| Compound | Space group | Method | Lattice constant a [Å] | Cell parameter along the c axis [Å] |
|---|---|---|---|---|
| MgZn2SSe2 | I-4m2 | DFT-HSE06 | 4.013 | 17.17 |
| Cd3ZnSe3Te | R3m | DFT-r2SCAN | 8.644 | 10.65 |